DFT results

| Compound | System | Method | Remark | Interatomic Si-Cl distance in the activated complex (bond made by the reaction) [Å] | Interatomic Si-H distance in the activated complex (bond made by the reaction) [Å] | Chlorine-hydrogen distance in the transition-state geometry, for the bond that breaks [Å] | Si–Si distance at the saddle point, bond broken by the reaction [Å] | Lower bound on ν‡, the imaginary frequency at the saddle point [1/cm] |
|---|---|---|---|---|---|---|---|---|
| Si(100)-(2×1), with one Cl on each dimer atom | etch step (*Si)2SiCl2 + HCl(g) → (*Si)SiCl3 + *SiH (HCl breaking the Si-Si back bond; once the site has reacted with 1 HCl), 1.18 nm² cell | r²SCAN+rVV10 | includes the strain of a crowded layer | 3.23 | 1.74 | 1.84 | 2.87 | 609 |